DFT results

| Crystal | Symmetry | System | Functional | Result |
|---|---|---|---|---|
| intermetallic RuRh3 | Cmmm, #65 | - | DFT (r2SCAN) | lowest optical phonon at the zone centre (negative if imaginary) 123.2 cm⁻¹; electron-phonon coupling constant λ 0.491; electrons' mean free path at 300 K 5.956 nm |
| Na3Sr3AsSb2 | P-62m | - | PET-OMat-S (machine-learned potential) | lowest optical phonon at the zone centre (negative if imaginary) 79.65 cm⁻¹ |
| magnesium cadmium sulfide (MgCd2S3) | P3m1, #156 | -3% biaxial strain in the (0001) plane, other dimensions held | DFT (PBEsol) | lowest optical phonon at the zone centre (negative if imaginary) 23.69 cm⁻¹; mean electronic relative permittivity 5.437; long-wavelength refractive index (mean over directions) 2.332; birefringence (extraordinary less ordinary index) 0.014 |
| GaIn3P4 | Pmn21 | - | DFT (PBEsol) | lowest optical phonon at the zone centre (negative if imaginary) 51.52 cm⁻¹ |
| silver tin antimonide (Ag2SnSb) | Fm-3m, #225 | - | DFT (PBEsol) | lowest optical phonon at the zone centre (negative if imaginary) 71.38 cm⁻¹ |
| strontium tantalum niobium oxide (Sr2TaNbO7) | Cm, #8 | -4.5% biaxial strain in the (001) plane, other dimensions held | DFT (r2SCAN) | lowest optical phonon at the zone centre (negative if imaginary) -42.47 cm⁻¹; mean electronic relative permittivity 3.286; long-wavelength refractive index (mean over directions) 1.813 |
| rubidium lithium zinc fluoride (RbLiZnF6) | P312, #149 | -0.75% uniaxial strain along [0001] | hybrid DFT (HSE06) | lowest optical phonon at the zone centre (negative if imaginary) -441.9 cm⁻¹ |
| Ca3PbS4 | P4/mmm | at 6 GPa | DFT (PBEsol) | lowest optical phonon at the zone centre (negative if imaginary) 48.90 cm⁻¹ |